Compound, Case, Method, Remark, Result
amorphous In-Ga-Zn oxide (In:Ga:Zn = 2:2:1), "O atom (of a hydroxyl; neighbours Ga at 1.99 Å (which has 4 O), In at 2.24 Å (6 O), In at 2.25 Å (6 O); H at 0.988 Å; 0.99 Å from the defect) at interstitial H (charge +1; as a hydroxyl; nearest metals In at 2.6 Å, Ga at 2.6 Å, In at 2.7 Å, Ga at 2.7 Å and Ga at 3.0 Å), 1 eV broadening, energy scale calibrated to ZnO's measured peak", r2SCAN with a full core hole, such values missed their lab check; a learned potential made the glass, rising-edge energy at 0.25 Mb in the O K-edge absorption spectrum 534.04 eV; O K-edge XAS centroid (528–548 eV) 539.44 eV; O K-edge XANES peak energy (peak 1 of 2) 535.8 eV; energy of the 2nd of 2 peaks in the O K-edge XANES 539.3 eV
amorphous InGaZnO4 generated with a cooling rate of 3 K/ps, "In atom (neighbours O at 2.08, 2.14, 2.15, 2.22, 2.24 and 2.30 Å; nearest metal Zn at 2.92 Å; 4.73 Å from the defect) at an O vacancy (charge +1; the missing O was bonded to 1 Ga and 2 Zn; nearest metals Ga at 1.8 Å, Zn at 2.1 Å, Zn at 2.1 Å, Zn at 3.2 Å and Zn at 3.5 Å)", r2SCAN, a learned potential made the glass; this form is never the stable one in HSE06, s contribution to the local spin moment in the PAW sphere 0.003 electrons; p-orbital spin population in the atom's PAW sphere 0.000 electrons; d spin density integrated over the atom's PAW sphere 0.000 electrons
surface decomposition of CH3C(CH3)N* to CH3C(CH2)N* + H* on the Si termination of CoSi2(111), -, optB88-vdW//rev-vdW-DF2, the same calculation in rev-vdW-DF2 missed its lab check, activation energy from the adsorbed reactant 1.54 eV
the reaction Ti(CH3CH(CH3)O)(NH2)* → Ti(NH2)* + CH3CH(CH3)O* on N/Ti-terminated TiN(100), -, rev-vdW-DF2, this method puts whole depositions too far uphill, ΔEr (each adsorbed species calculated separately) 1.82 eV
pair of neutral Ne and Co atoms in vacuum, "collision: head-on, energy: CM frame, electronic state: lowest found", scalar-relativistic MP2, "not checked against measurements; less sure, as one determinant describes the pair poorly", distance of closest approach at 1 eV 1.863 Å; distance of closest approach at 3 eV 1.587 Å
amorphous oxide with a metal composition of In:Ga:Zn = 1:3:2, "O atom (bonded to 2 In and 2 Ga; 2.34 Å from the defect) at an O vacancy holding one H (charge +1; as H on metal; the missing O was bonded to 1 In, 1 Ga and 2 Zn; nearest metals Ga at 1.7 Å, Zn at 2.1 Å, Zn at 2.3 Å, In at 2.8 Å and Ga at 3.5 Å)", LAK on r2SCAN geometries, such values missed their lab check; a learned potential made the glass, ¹⁷O quadrupolar coupling constant C_Q 1.02 MHz
Ga2O3 (amorphous), "O atom (bonded to 4 Ga; 2.20 Å from the defect) at an O vacancy holding one H (charge -1; as H on metal; the missing O was bonded to 3 Ga; nearest metals Ga at 1.8 Å, Ga at 1.9 Å, Ga at 2.4 Å, Ga at 3.3 Å and Ga at 3.6 Å)", HSE06 on r2SCAN geometries, "such values missed their lab check; a learned potential made the glass; metals trap two of the electrons, and in HSE06 such forms are almost never as stable as charge +1", ¹⁷O quadrupolar coupling constant C_Q 2.98 MHz
gaseous AuCl3, name: gold trichloride, binary-encounter-Bethe (BEB) theory on Hartree-Fock orbitals with an ωB97M-V threshold, not checked against measurements; Hartree-Fock's electronic state may differ from DFT's, ionization rate constant Kiz for Maxwellian electrons at Te = 2 eV 2.1e-16 m³/s; ionization rate constant Kiz for Maxwellian electrons at Te = 3 eV 2.1e-15 m³/s; ionization rate constant Kiz for Maxwellian electrons at Te = 5 eV 1.6e-14 m³/s; ionization rate constant Kiz for Maxwellian electrons at Te = 10 eV 9e-14 m³/s
"aluminum (111) surface, bare before adsorption, with 21.8 × 10¹⁴ H atoms/cm² adsorbed", surface area of 0.83 nm² per cell, rev-vdW-DF2//r2SCAN+rVV10, "a rebuilt layer, which a real surface needn't reach; r2SCAN+rVV10 missed its lab check on level shifts", work function 4.39 eV; change in work function from the unmodified surface 0.15 eV
"SiH3(NiPr2) adsorbed on bare Si(100), with buckled dimers (p(2×2))", "coverage 0.85 per nm², intact", HSE06-D3//r2SCAN+rVV10, "the same calculation in r2SCAN+rVV10 missed its lab check; at best metastable, as a reacted form is lower in r2SCAN+rVV10", E_ads (negative for stable adsorption) -1.30 eV
"the aqueous conversion of [MoO2(C2H4NO2)(C2H5NO2)(OH)] (distorted octahedral, singlet, ligand bound by 1 amine N and 2 carboxyl O, protonated at amine N) to [MoO2(C2H4NO2)2] (octahedral, singlet, ligand bound by 2 amine N and 2 carboxyl O)", "balanced by liquid water; ligand, in any protonation state: glycinate", r2SCAN-D4/SMD//B3LYP-D4 with no outer waters, not checked against measurements, standard Gibbs energy difference (products − reactants) at 25 °C 23.1 kJ mol⁻¹
unsupported (011) nanosheet comprising 8 cationic layers of orthorhombic Pca21-ZrO2, "polar axis [001], (1×2) surface cell of 76 Å² with 1 × (F⁻ adsorbed on the P+ surface, F substituted for O on the P− surface)", r2SCAN+rVV10, "not checked against measurements; includes the effect of the field from its faces' net charge; it may have no barrier to the lower form; rough, as the bare film leaves this phase; only metastable", "ΔE per added surface charge pair vs. the bare slab (HF consumed, H2O released, ΔE < 0 is favorable) -0.756 eV"